HSE06 ΔSCF on r2SCAN geometries run on CuAu-I ordered In0.5Ga0.5As, S_As–V_As complex, In and Ga in alternate (001) planes (the real alloy is mostly random), charge 0, atom: S with 2 Ga at 2.41 to 2.42 Å and 1 In at 2.58 Å, part of the defect (remark: such values missed their lab check, which had only other elements; one k-point can split like atoms by about 0.3 eV) finished: S 2p XPS chemical shift vs. S on the As site (q = +1) = -0.67 eV